At the PBE+D3(BJ) level, the neutral point defect Ge(Si) (site 3 of 3) in C3 Ge2 Si5 in Cm (30-atom simulation cell) shows a mean density of states in a window of roughly ±0.4 eV centred on EF of 0.157 states/eV per atom. At the DFT (PBEsol) level, the monoclinic zirconia (001) surface in P2₁/c (thickness t = 5.3 Å) (remark: doubtful: it includes the strain energy of another functional's geometry) shows an E_surf of 1.30 J/m2. Measurements on ZrO2 (monoclinic, P21/c) find a mean surface energy of 3.4 J/m² (surface enthalpy, anhydrous surface, averaged over facets, calorimetry on nanoparticles). According to r²SCAN+D4, CsCl-type potassium iodide (remark: doubtful: it includes the strain energy of another functional's geometry) has an E_f of -1.81 eV per atom. As measured, KI (Fm-3m) has a formation enthalpy of -327.9 kJ/mol (298 K). At the PBE+D3 level, Ge7 Si1 in P3m1 shows a calculated HOMO-LUMO gap of 0.052 eV.